Calculated properties

r²SCAN gives Na₂TeCl₂Br₄ (I4/m, no. 87) (remark: doubtful: it relaxed to a cell whose proportions differ from the given one's by over 8%) a hole effective mass (harmonic mean over directions) of 1.749 m_e.

r²SCAN+D3(BJ)-ATM gives Cs₂BaMg₂S₄ (C2/m, no. 12) (remark: doubtful) a hole effective mass (harmonic mean over directions) of 1.312 m_e.

LDA gives Sc₄S₃O₃ (C2, no. 5) a hole effective mass (harmonic mean over directions) of 0.635 m_e.

MVS predicts that TiO₃ (Cmcm, no. 63) (remark: doubtful) has a hole effective mass (harmonic mean over directions) of 3.391 m_e.